First-principles data

amorphous HfO2 with 6.7×10¹⁴ OH/cm², reaction Hf(NMe2)4 → HfC8H24N4(H)* (in which the surface's O-H bond parts, with what it took from the surface in brackets; Hf(NMe2)4 = tetrakis(dimethylamido)hafnium) at a full inhibitor layer of butylphosphonic acid (bound by BuPO3H2 + OH* → PC4H10O3* + H2O; 3.3 per nm²), less one molecule per cell,, in-plane cell area 1.19 nm², pressure of the gas 10 Pa / transition-state theory on optB88-vdW//r2SCAN+rVV10 (remark: not checked against measurements; from a constrained structure, not a true saddle; one patch of a glass that a learned potential made; the product can fall back, so it assumes a further step that takes 1 s; with estimated vibrations) / log10 of the net rate per site in s⁻¹, ignoring competing reactions (150 °C) -0.1 / log10 of the net rate per site in s⁻¹, ignoring competing reactions (250 °C) -3.8 / log10 of the net rate per site in s⁻¹, ignoring competing reactions (350 °C) -6.5